Simulation summary

ThRh2B2C [I4/mmm] by r2SCAN => resistivity at 300 K (a) 14 μΩ cm, resistivity at 300 K (c) 12 μΩ cm
MnRh4In3 [P4/mmm] by PBEsol => resistivity at 300 K (a) 6.6 μΩ cm, resistivity at 300 K (c) 7.3 μΩ cm
Hf2Se [P63/mmc] by r2SCAN => resistivity at 300 K (a) 50 μΩ cm, resistivity at 300 K (c) 130 μΩ cm
Mo2GaC MAX phase [P63/mmc] by r2SCAN => resistivity at 300 K (a) 25 μΩ cm, resistivity at 300 K (c) 74 μΩ cm
LuCoC2 [Amm2] by r2SCAN => resistivity at 300 K (a) 27 μΩ cm, resistivity at 300 K (b) 77 μΩ cm, resistivity at 300 K (c) 51 μΩ cm
Zr3ZnC [Cmcm] by r2SCAN => resistivity at 300 K (a) 35 μΩ cm, resistivity at 300 K (b) 98 μΩ cm, resistivity at 300 K (c) 93 μΩ cm
BaZnSn [P63/mmc] by r2SCAN => resistivity at 300 K (a) 58 μΩ cm, resistivity at 300 K (c) 200 μΩ cm
ScCoB4 [Pbam] by PBEsol => resistivity at 300 K (a) 31 μΩ cm, resistivity at 300 K (b) 37 μΩ cm, resistivity at 300 K (c) 35 μΩ cm
LaZnSn [P63/mmc] by r2SCAN => resistivity at 300 K (a) 47 μΩ cm, resistivity at 300 K (c) 100 μΩ cm
Y2Pt2In [P4/mbm] by PBEsol with spin–orbit coupling => resistivity at 300 K (a) 53 μΩ cm, resistivity at 300 K (c) 38 μΩ cm
Sc3PtZn2 [P-3m1] by PBEsol with spin–orbit coupling => resistivity at 300 K (a) 49 μΩ cm, resistivity at 300 K (c) 74 μΩ cm